First-principles data

stannite HgCu2SiTe4, Pd at the Cu position (PdCu), 1 of 8 replaced; DFT-HSE06 (remark: doubtful: it includes the strain energy of another functional's geometry); substitutional energy 0.5 eV
W3Cr (Fm-3m), V substituting for Cr, 1 in 8; SevenNet-l3i5 (machine-learned potential); substitutional energy -0.6 eV